DFT results

| Formula | Symmetry | Method | Result |
|---|---|---|---|
| CsK4CuAs2 | No. 194 | r2SCAN+rVV10 | G-modulus 7.7 GPa; elastic modulus (E) 20.2 GPa; transverse contraction ratio 0.32; calculated density 3.08 g cm⁻³; incompressibility K 18.6 GPa; universal anisotropy index (5G_V/G_R + K_V/K_R − 6) 3.0 |
| LiAgMn2Br6 | No. 146 | r2SCAN+U+rVV10 | mean atomic volume 25 Å3/atom |
| La3MgGaSe7 | No. 173 | r2SCAN+rVV10 | G-modulus 25.9 GPa; elastic modulus (E) 66.7 GPa; transverse contraction ratio 0.29; calculated density 5.71 g cm⁻³; incompressibility K 51.8 GPa; universal anisotropy index (5G_V/G_R + K_V/K_R − 6) 1.0 |
| Hf6CoSn2 | P-62m | r2SCAN meta-GGA | first-neighbor distance r(Hf–Co) 2.55 angstrom; first-neighbor distance r(Hf–Sn) 2.98 angstrom |